DFT results

| compound | space group | case | functional | work function φ [eV] |
|---|---|---|---|---|
| B2 IrAl | Pm-3m | (110) surface, 6.3 Å film | PBEsol | 5.08 |
| NiCu5 | Cmmm | (010) surface, 15.9 Å film | optB88-vdW | 4.74 |